Simulation summary

compound	symmetry	system	functional	result	measured
Au4PbSnP4	Amm2, #38	-2.25% biaxial strain in the (001) plane	GGA-PBE	lattice constant a 11.06 Å; lattice constant b 3.209 Å; lattice constant c 11.66 Å; density 9.932 g/cm³; mean distance to the nearest neighbour 2.394 Å; shortest distance from Pb to its first shell of neighbours 2.932 Å	-
TiTaN2	R-3m, #166	-	PET-OMAD-S (machine-learned potential)	formation energy -1.56 eV per atom	-
SnSiGe2	R3m, #160	-1.2% uniaxial strain along [0001]	PET-MAD-S 1.6 (machine-learned potential)	volume 24.9 Å³ per atom	-
HfN	P63/mmc	-	LDA	density of states within about 0.2 eV of the Fermi level 0.380 states/eV per atom	-
phenacite-type Ge3N4	-	started as P63	PET-MAD-S 1.6+D3(BJ) (machine-learned potential)	formation energy -0.24 eV per atom	Ge3N4 (phase not stated): formation enthalpy = -15.7 kcal/mol, or -0.0973 eV/atom (298 K)
Ti2SiGeN4O2	P1, #1	+0.5% biaxial strain in the (001) plane	GGA-PBEsol	longest distance from Si to its first shell of neighbours 1.752 Å; strain normal to the (001) plane -0.470 %	-
Pd2CoNiO4	P2/m, #10	-1.5% uniaxial strain along [001]	GGA-PBEsol	longest distance from Pd to its first shell of neighbours 1.965 Å; mean transverse strain 0.598 %	-
MgZnO2	R-3m	+1.5% biaxial strain in the (0001) plane	GGA-PBE	strain normal to the (0001) plane -0.861 %	-